Simulation summary

Formula; Case; Theory; Remark; Adsorption energy, defined as E(adsorbate/surface) − E(surface) − E(free adsorbate) [eV]
HF on the fully Si–H terminated Si(110) surface; coverage 0.80 per nm², intact; rev-vdW-DF2//r²SCAN+rVV10; not checked against measurements; -0.13